DFT results

Compound, Symmetry, Case, Functional, Specific surface energy [J m⁻²]
K2VBr6 (110), "C2/m, #12", 11.7 Å thick film, r2SCAN, 0.1